DFT results

CaNi5Ge3(001) in P4/mbm (top layer a half-occupied layer of Ca, then Ge) was studied in r2SCAN, where its half the trace of the surface stress tensor (tensile positive) equals 0.9 N/m.